DFT results

According to BEEF-vdW on rev-vdW-DF2 geometries, an ordered monolayer of the carboxylic acid C7H6O2 (R-COOH → RCOO* + ½ H2, R = phenyl) on bare (111)-oriented aluminum surface (remark: this kind of calculation missed its lab check) has a packing density with the lowest energy per molecule (out of 3.63, 4.15 and 4.84) of 4.15 molecules/nm². According to PBEsol on HSE06 geometries, a Mg-vacancy complex (V(C)–Mg(C)) in diamond (C) (charge +1, spin 3/2, about C2h symmetry, nucleus: C with 4 C at 1.54 to 1.56 Å, 4.46 Å from the atom with the most spin, mean of 8 alike) (remark: a state with opposed spins is lower; the ground state is unsure; not a gapped ground state in this method) has an isotropic ¹³C hyperfine coupling a of 4.69 MHz, an axial ¹³C hyperfine coupling b (A∥ = a + 2b) of 0.93 MHz and a net spin on the atom (in its Voronoi cell) of 0.020 electrons. At the HSE06 on r2SCAN geometries level, an In atom (bonded to 5 O; 3.55 Å from the defect) at an O vacancy (charge +2; the missing O was bonded to 3 Ga; nearest metals Ga at 2.0 Å, Ga at 2.2 Å, Ga at 2.3 Å, Ga at 3.2 Å and In at 3.5 Å) in a-In-Ga-O (cation ratio In:Ga = 1:1) (remark: such values missed their lab check, which had only other elements; a learned potential made the glass) shows a quadrupole coupling C_Q of ¹¹⁵In of 265 MHz. At the PBE0-D3(BJ)/SMD//B3LYP-D4 with 12 explicit outer waters level, the aqueous equilibrium [La(C3H3O4)(H2O)8]²⁺ ⇌ [La(C3H2O4)(H2O)8]⁺ + H⁺ (ligand, in any protonation state: malonate) (remark: the same calculation in ωB97M-V/SMD missed its lab check; the method's mean absolute error on like measurements is 2.2 log units) shows a pKa at 25 °C of -1.8. At the rev-vdW-DF2 on r2SCAN+rVV10 geometries level, one Ar atom in amorphous phase of SnO2 (at one cell's lowest site, centred 2.3 Å from the nearest atom of the undisturbed glass, closest contact Ar to O 2.60 Å) (remark: not checked against measurements; a learned potential made the glass) shows a solution energy (from the free gas, negative if bound) of 1.17 eV. According to optB86b-vdW on r2SCAN geometries, a Pt-on-Rh substitution (Pt(Rh)) in RhSi in #62 (remark: not checked against measurements) has a solution energy (against bulk Pt and bulk Rh) of 0.16 eV. At the PBEsol on HSE06 geometries level, a Ti–C defect pair (Ti(Si)–C(Si)) in beta-Si3N4 in #176 (charge -1, spin 1/2, about Cs symmetry, nucleus: Ti with 5 N at 1.93 to 2.42 Å, part of the defect and with the most spin) (remark: not checked against measurements) shows a quadrupole coupling eQVzz/h of ⁴⁷Ti of -25.0 MHz. According to DD-r2SCAN, a vacancy–C defect pair (V(O)–C(O)) in monoclinic HfO2 in #14 (on the O site with 4 Hf neighbours at a mean 2.20 Å and the O site with 3 Hf neighbours at a mean 2.08 Å, net spin 0 μB at charge +2 and 1 μB at charge +1, in a metastable form at charge +2) (remark: one charge is never the lowest (negative U); a lower electronic state was found; one vibration describes it poorly; the host also self-traps holes; such values missed their lab check) has an emission width at 0 K (hole capture at charge +1) of 0.43 eV. At the DD-r2SCAN level, Sn on Mg's site in MgO in Fm-3m (net spin 1 μB at charge +1 and 0 μB at charge 0) (remark: one charge is never the lowest (negative U); such values missed their lab check) shows an emission width at 0 K (electron capture at charge +1) of 0.79 eV and an emission width at 0 K (hole capture at charge 0) of 0.78 eV. At the HSE level, a Ni-on-Hf substitution (Ni(Hf)) in hafnon (HfSiO4) (charge 0, spin 1, about C1 symmetry) shows a net spin on all the Hf atoms of 0.00 electrons, a net spin on all the Ni atoms of 1.78 electrons, a net spin on all the O atoms of 0.20 electrons and a net spin on all the Si atoms of 0.01 electrons. According to HSE06 + one-dimensional multiphonon theory, Sn on Si's site next to interstitial Cl in diamond cubic Si in Fd-3m (net spin 0 μB at charge +1 and 1 μB at charge 0) (remark: the pair isn't bound at some charges; depends on the cell's size; from an extrapolated curve; near or past the s-wave limit, so it only shows fast capture; such values missed their lab check badly, and real capture can be far faster) has a direct multiphonon capture cross-section at 300 K (electron capture at charge +1) of 1.9e-12 cm², a direct multiphonon capture cross-section at 150 K (electron capture at charge +1) of 3.9e-12 cm², a direct multiphonon capture cross-section at 450 K (electron capture at charge +1) of 1.2e-12 cm², a direct multiphonon capture coefficient at 300 K (electron capture at charge +1) of 4e-05 cm³/s and an activation energy of the capture cross-section near 300 K (electron capture at charge +1) of -0.03 eV. At the HSE06 on r2SCAN geometries level, InN (space group P6_3mc) doped with 8.9×10²⁰ cm⁻³ of O replacing 2.78% of the N atoms (periodic array of neutral dopants, at the undoped r2SCAN lattice, no spin-orbit coupling) (remark: this method missed its lab check) shows an optical effective mass along c (undoped host with as many electrons in rigid bands) of 0.361 m_e and an optical effective mass perpendicular to c (undoped host with as many electrons in rigid bands) of 0.396 m_e. According to r2SCAN on HSE06 geometries, a Ga–C defect pair (Ga(Al)–C(O)) in alpha-Al2O3 in #167 (charge +3, spin 1/2, about C1 symmetry, nucleus: O with 1 C at 1.40 Å and 3 Al at 1.90 to 2.21 Å, 1.4 Å from the atom with the most spin) has a quadrupole coupling eQVzz/h of ¹⁷O of -7.96 MHz and a net spin on the atom (in its Voronoi cell) of 0.080 electrons. According to PBEsol on rescaled r2SCAN geometries, a freestanding [111]-oriented nanowire, 0.45 nm in diameter, of OsAl in #221 (6 atoms per repeat, as Al3Os3, 300 K, current along the wire) (remark: not checked against measurements) has a ballistic conductance of 4.00 G₀, a ballistic conductance per cross-sectional area of 1.99 ×10¹⁵ S/m², a ratio to the bulk's ballistic conductance per area of 1.43 and a ratio to the bulk's conductivity (at the same constant relaxation time) of 1.25. According to ωB97X-D3(BJ), the post-reaction complex of the ligand exchange InF3 + SnCl4 → InClF2 + SnCl3F in the gas phase (singlet) has a Sn-F distance (bond that the reaction forms) of 2.05 Å and a Sn-F Mayer bond order (bond that the reaction forms) of 0.47. At the HSE06 on r2SCAN geometries level, an In atom (bonded to 5 O; 3.36 Å from the defect) at an O vacancy (charge +2; the missing O was bonded to 2 In and 2 Zn; nearest metals Zn at 2.2 Å, In at 2.5 Å, In at 2.6 Å, Zn at 2.7 Å and Zn at 3.1 Å) in a-In-Zn-O (cation ratio In:Zn = 1:2) (remark: such values missed their lab check, which had only other elements; a learned potential made the glass) shows a quadrupole coupling C_Q of ¹¹⁵In of -148 MHz.